Computed values

Compound	Space group	System	Method	Distance from Cd to C (the 4 nearest C) [Å]	Stretching force constant between Cd and C (the 4 nearest C) [eV/Å²]
C	Fd-3m	Cd on C's site, charge -2	r2SCAN	1.91	26.2